rhombohedral Mg2Sn5S5Se2 in R3m; AM05; density of states within about 0.4 eV of the Fermi energy: 0.068 states/eV per atom
orthorhombic InB3AsSb3 in Pmm2; DFT (r2SCAN); density of states within about 0.2 eV of the Fermi energy: 0.217 states/eV per atom